First-principles data

With PBEsol ΔSCF on r2SCAN+rVV10 geometries, we obtain for an N atom (bonded to C and W, and to Si of the surface) of intact adsorbed W(NtBu)2(NMe2)2 on bare (0001) β-Si3N4 (coverage 0.67 × 10¹⁴ cm⁻²) (remark: not checked against measurements; the surface is metastable, as it has a lower form; partly dissociated, with a bond stretched by over 18%; less sure, as electrons probably drifted into a level that the hole pulls down) a core-level N 1s binding-energy shift (relative to N bonded to C and W in gaseous W(NtBu)2(NMe2)2) of 0.71 eV.
Calculations on an N atom (bonded to 2 C, and to Hf of the surface) of intact adsorbed pyridine on aminated monoclinic HfO2(001), with 3.8 bridging NH2 and 3.8 bridging OH per nm² (coverage 0.95 per nm²) with HSE06 ΔSCF on r2SCAN+rVV10 geometries (remark: not checked against measurements; the surface is metastable, as it has a lower form) yield a core-level N 1s binding-energy shift (relative to N bonded to 2 C in gaseous pyridine) of -0.11 eV.